DFT (r2SCAN) gives Ni3Si in I4/mmm a width of hyperbolic range of 0.00 eV and a mean interband ε2 from 800 to 2500 nm of 38. DFT (r2SCAN) gives CaMg5Pd2 in Immm a width of hyperbolic range of 0.00 eV and a mean interband ε2 from 800 to 2500 nm of 39. DFT (r2SCAN) gives Hf2Zr3Rh3 in Immm a width of hyperbolic range of 0.00 eV and a mean interband ε2 from 800 to 2500 nm of 47. DFT (r2SCAN) gives La8PdCu2 in C2/m a width of hyperbolic range of 0.00 eV and a mean interband ε2 from 800 to 2500 nm of 52. DFT (r2SCAN) predicts that Ca8Pd2In in C2/m has a width of hyperbolic range of 0.00 eV and a mean interband ε2 from 800 to 2500 nm of 35. DFT (r2SCAN) predicts that SrNi2RhGa4 in R-3m has a width of hyperbolic range of 0.00 eV and a mean interband ε2 from 800 to 2500 nm of 28. DFT (r2SCAN) gives Sc3Rh2Au in P4/mmm a width of hyperbolic range of 0.00 eV and a mean interband ε2 from 800 to 2500 nm of 28. DFT (r2SCAN) gives SrMg3Zn3 in P6_3/m a width of hyperbolic range of 0.00 eV and a mean interband ε2 from 800 to 2500 nm of 62. DFT (r2SCAN) gives Ca2Ag3InGa4 in P-4m2 a width of hyperbolic range of 0.00 eV and a mean interband ε2 from 800 to 2500 nm of 32. DFT (r2SCAN) predicts that Ba4Pt2Ga3 in C2/m has a width of hyperbolic range of 0.00 eV and a mean interband ε2 from 800 to 2500 nm of 32. DFT (r2SCAN) predicts that Sr3Zn2 in P4/mbm has a width of hyperbolic range of 0.00 eV and a mean interband ε2 from 800 to 2500 nm of 35. DFT (r2SCAN) predicts that PdBiAs2 in C2/m has a width of hyperbolic range of 0.00 eV and a mean interband ε2 from 800 to 2500 nm of 30. DFT (r2SCAN) predicts that ScMgSn2 in P4/mmm has a width of hyperbolic range of 0.00 eV and a mean interband ε2 from 800 to 2500 nm of 39. DFT (r2SCAN) predicts that LaMg2Ag2 in I4/mmm has a width of hyperbolic range of 0.00 eV and a mean interband ε2 from 800 to 2500 nm of 32. DFT (r2SCAN) predicts that SrScPt2 in P4/mmm has a width of hyperbolic range of 0.00 eV and a mean interband ε2 from 800 to 2500 nm of 21. DFT (r2SCAN) gives MgCuAl4 in Cmcm a width of hyperbolic range of 0.00 eV and a mean interband ε2 from 800 to 2500 nm of 69. DFT (r2SCAN) predicts that La2Pd4GaGe3 in P-4m2 has a width of hyperbolic range of 0.00 eV and a mean interband ε2 from 800 to 2500 nm of 35. DFT (r2SCAN) predicts that Rh5Ga2Al in Pbam has a width of hyperbolic range of 0.00 eV and a mean interband ε2 from 800 to 2500 nm of 53. DFT (r2SCAN) gives Sc4InN3 in P63/mmc a width of hyperbolic range of 0.51 eV and a mean interband ε2 from 800 to 2500 nm of 16. DFT (r2SCAN) predicts that AuGa in Pnma has a width of hyperbolic range of 0.00 eV and a mean interband ε2 from 800 to 2500 nm of 47. DFT (r2SCAN) predicts that Au2InTe in P4/mmm has a width of hyperbolic range of 0.00 eV and a mean interband ε2 from 800 to 2500 nm of 28. DFT (r2SCAN) gives Sc4TiCu5 in P4/mmm a width of hyperbolic range of 0.00 eV and a mean interband ε2 from 800 to 2500 nm of 26. DFT (r2SCAN) predicts that Sr2Pt2Zn3 in C2/m has a width of hyperbolic range of 0.00 eV and a mean interband ε2 from 800 to 2500 nm of 40. DFT (r2SCAN) gives La2AgIn in P4/mmm a width of hyperbolic range of 0.00 eV and a mean interband ε2 from 800 to 2500 nm of 33.